Computed values

triclinic C12H19N3O2 [#2] / r2SCAN+rVV10 / V/N 8.1 Å3/atom
tetragonal B2Fe5Ti2W [#127] / r2SCAN / V/N 10.7 Å3/atom